Compound	Space group	Case	Functional	Result
RbMnVF6	P312	-	HSE06	total magnetic moment per atom 0.78 μ_B/atom
NiRe2O8	P-3	spins parallel	LDA	largest single-site spin moment (m_max) 1.540 Bohr magnetons
Ti2Rh2ZnGa	C2/m	-	PBEsol	density of states within about 0.2 eV of the Fermi energy 0.602 states/eV per atom
TiPtS3Se	Pm	-	rev-vdW-DF2	mean atomic volume 19.6 Å³ per atom
MgPd2Ag	F-43m	-	MACE-MPA-0 (machine-learned potential)	softest optical mode frequency at q = 0 (negative if unstable) 105.8 cm^-1
WMoRu2	P4/mmm	-	SevenNet-l3i5 (machine-learned potential)	heat of formation 0.05 eV per atom
NaLi2MoO4	I-42m	-	MN15-L	largest single-site spin moment (m_max) 0.807 Bohr magnetons
C10H10Cl4N2Pt	C2/m	-	HSE06+D3(BJ)	calculated E_g^dir 2.000 eV